Calculated properties

[AMSET without the carriers' screening of phonons (r²SCAN's bands fitted to HSE06's, with spin-orbit coupling)] ordered Mg0.5Hg0.5Te in I-42d, temperature: 600, bands: hse06, carriers: electrons, doping: 19: Seebeck coefficient with 10¹⁹ electrons per cm³ at 600 K by AMSET = -146 μV/K, peak power factor with electrons at 600 K by AMSET = 2.9 μW/(cm K²), peak power factor with electrons at 600 K by AMSET along the best axis = 3.0 μW/(cm K²), ratio of the best axis's peak power factor with electrons at 600 K by AMSET to the worst axis's at that doping = 1.1, peak figure of merit with electrons at 600 K for an assumed lattice = 0.15
[AMSET without the carriers' screening of phonons (r²SCAN's bands fitted to HSE06's, with spin-orbit coupling)] GaMg2PN4 in Pc, temperature: 600, bands: hse06, carriers: electrons, doping: 19: Seebeck coefficient with 10¹⁹ electrons per cm³ at 600 K by AMSET = -215 μV/K, peak power factor with electrons at 600 K by AMSET = 2.8 μW/(cm K²), peak power factor with electrons at 600 K by AMSET along the best axis = 3.0 μW/(cm K²), ratio of the best axis's peak power factor with electrons at 600 K by AMSET to the worst axis's at that doping = 1.1, peak figure of merit with electrons at 600 K for an assumed lattice = 0.15
[AMSET without the carriers' screening of phonons (r²SCAN's bands fitted to HSE06's, with spin-orbit coupling)] AlHg2CuTe4 in I-4, temperature: 600, bands: hse06, carriers: electrons, doping: 19: Seebeck coefficient with 10¹⁹ electrons per cm³ at 600 K by AMSET = -110 μV/K
[AMSET without the carriers' screening of phonons (r²SCAN's bands fitted to HSE06's, with spin-orbit coupling)] Ge3P4 in I-42m, temperature: 600, bands: hse06, carriers: electrons, doping: 19: Seebeck coefficient with 10¹⁹ electrons per cm³ at 600 K by AMSET = -266 μV/K, peak power factor with electrons at 600 K by AMSET = 24.3 μW/(cm K²), peak power factor with electrons at 600 K by AMSET along the best axis = 35.7 μW/(cm K²), ratio of the best axis's peak power factor with electrons at 600 K by AMSET to the worst axis's at that doping = 1.9, peak figure of merit with electrons at 600 K for an assumed lattice = 0.88
[AMSET without the carriers' screening of phonons (r²SCAN's bands fitted to HSE06's, with spin-orbit coupling)] α-diarsenic tritelluride: Seebeck coefficient with 10¹⁹ electrons per cm³ at 600 K by AMSET = -306 μV/K, rate at which polar phonons scatter electrons in the pure crystal at 600 K = 64.4 per ps, share of polar phonons in the pure crystal's scattering of electrons at 600 K = 81 %, conductivity with 10¹⁹ electrons per cm³ at 600 K by AMSET = 169 S/cm
[AMSET without the carriers' screening of phonons (r²SCAN's bands fitted to HSE06's, with spin-orbit coupling)] Cd2SiS4 in I-4, temperature: 600, bands: hse06, carriers: electrons, doping: 19: Seebeck coefficient with 10¹⁹ electrons per cm³ at 600 K by AMSET = -225 μV/K, peak power factor with electrons at 600 K by AMSET = 2.9 μW/(cm K²), peak power factor with electrons at 600 K by AMSET along the best axis = 3.1 μW/(cm K²), ratio of the best axis's peak power factor with electrons at 600 K by AMSET to the worst axis's at that doping = 1.2, peak figure of merit with electrons at 600 K for an assumed lattice = 0.15
[AMSET without the carriers' screening of phonons (r²SCAN's bands fitted to HSE06's, with spin-orbit coupling)] GaZnAgS3 in I-42d, temperature: 600, bands: hse06, carriers: electrons, doping: 19: Seebeck coefficient with 10¹⁹ electrons per cm³ at 600 K by AMSET = -191 μV/K, peak power factor with electrons at 600 K by AMSET = 4.2 μW/(cm K²), peak power factor with electrons at 600 K by AMSET along the best axis = 4.3 μW/(cm K²), ratio of the best axis's peak power factor with electrons at 600 K by AMSET to the worst axis's at that doping = 1.1, peak figure of merit with electrons at 600 K for an assumed lattice = 0.21
[AMSET without the carriers' screening of phonons (r²SCAN's bands fitted to HSE06's, with spin-orbit coupling)] CuIn3P2S2 in Fmm2, temperature: 600, bands: hse06, carriers: electrons, doping: 19: Seebeck coefficient with 10¹⁹ electrons per cm³ at 600 K by AMSET = -146 μV/K, peak power factor with electrons at 600 K by AMSET = 6.9 μW/(cm K²), peak power factor with electrons at 600 K by AMSET along the best axis = 7.2 μW/(cm K²), ratio of the best axis's peak power factor with electrons at 600 K by AMSET to the worst axis's at that doping = 1.1, peak figure of merit with electrons at 600 K for an assumed lattice = 0.32
[AMSET without the carriers' screening of phonons (r²SCAN's bands fitted to HSE06's, with spin-orbit coupling)] ordered GaAs0.875P0.125 in F-43m: Seebeck coefficient with 10¹⁹ electrons per cm³ at 600 K by AMSET = -113 μV/K, rate at which polar phonons scatter electrons in the pure crystal at 600 K = 11.5 per ps, share of polar phonons in the pure crystal's scattering of electrons at 600 K = 91 %, conductivity with 10¹⁹ electrons per cm³ at 600 K by AMSET = 899 S/cm
[AMSET without the carriers' screening of phonons (r²SCAN's bands fitted to HSE06's, with spin-orbit coupling)] InSbTe3 in R3m: Seebeck coefficient with 10¹⁹ electrons per cm³ at 600 K by AMSET = -195 μV/K, rate at which polar phonons scatter electrons in the pure crystal at 600 K = 63.3 per ps, share of polar phonons in the pure crystal's scattering of electrons at 600 K = 71 %, conductivity with 10¹⁹ electrons per cm³ at 600 K by AMSET = 227 S/cm
[AMSET without the carriers' screening of phonons (r²SCAN's bands fitted to HSE06's, with spin-orbit coupling)] Cd3SeS2 in Cmc21, temperature: 600, bands: hse06, carriers: electrons, doping: 19: Seebeck coefficient with 10¹⁹ electrons per cm³ at 600 K by AMSET = -167 μV/K, peak power factor with electrons at 600 K by AMSET = 3.5 μW/(cm K²), peak power factor with electrons at 600 K by AMSET along the best axis = 3.7 μW/(cm K²), ratio of the best axis's peak power factor with electrons at 600 K by AMSET to the worst axis's at that doping = 1.1, peak figure of merit with electrons at 600 K for an assumed lattice = 0.18
[AMSET without the carriers' screening of phonons (r²SCAN's bands fitted to HSE06's, with spin-orbit coupling)] ZnCu2SiTe2Se2 in Fmm2: Seebeck coefficient with 10¹⁹ electrons per cm³ at 600 K by AMSET = -240 μV/K, rate at which polar phonons scatter electrons in the pure crystal at 600 K = 40.3 per ps